Simulation summary

- clean Al(111) surface, Co atom (bonded to 4 C, and to 3 Al of the surface) of intact adsorbed CoCp(CO)2, 0.91 nm⁻² coverage: r²SCAN on r²SCAN+rVV10 geometries (remark: partly dissociated, with a bond stretched by over 18%) Q_Bader of Co (ground state) -0.84 e, QTAIM charge of Co in the presence of the core hole, including the hole's charge -0.68 e, number of electrons gained by the adsorbate on core-hole formation from Bader analysis, which overestimates the charge transfer 0.61
- interstitial Co in amorphous Ta2O5, charge state q = +2, arithmetic mean over cells: r²SCAN (remark: a learned potential made the glass) Bader atomic charge of Co at the migration starting point 1.41 e, net spin moment at the start of migration 3 μB, nearest-neighbor distance of Co in the initial state of migration 1.96 Å, E_strain of the glass (initial state of migration) 1.93 eV
- extra Co atom in amorphous sp²-bonded BN, charge +2 e, most stable site in each amorphous cell, cell-averaged: r²SCAN (remark: the glass is a bond-switching model) QTAIM charge of Co 1.14 e, total magnetic moment 3 μB
- clean Cu(111) surface, Co atom (bonded to 5 C, and to Cu of the surface; one of 2 alike) of intact adsorbed Co2(CO)8, 1.14 nm⁻² coverage: r²SCAN on r²SCAN+rVV10 geometries (remark: at best metastable, as a reacted form is lower) Q_Bader of Co (ground state) 0.55 e, QTAIM charge of Co in the presence of the core hole, including the hole's charge 0.42 e, number of electrons gained by the adsorbate on core-hole formation from Bader analysis, which overestimates the charge transfer 0.97
- an extra Co atom in amorphous ZrO2, charge +2, mean over cells' lowest sites: r²SCAN (remark: a learned potential made the glass) QTAIM charge of Co 1.34 e, total magnetic moment 3 μB
- an extra Co atom in amorphous SnO2, charge +2, mean over cells: r²SCAN (remark: a learned potential made the glass) Bader atomic charge of Co at the migration starting point 1.39 e, net spin moment at the start of migration 3 μB, nearest-neighbor distance of Co in the initial state of migration 1.93 Å, E_strain of the glass (initial state of migration) 2.18 eV